DFT results

Ir6Zn3ZrAl2 in Immm by LDA (remark: doubtful: it includes the strain energy of another functional's geometry) → alloy formation enthalpy from the Fm-3m parent compounds Ir2ZnAl and Ir2ZnZr -8.982 meV per atom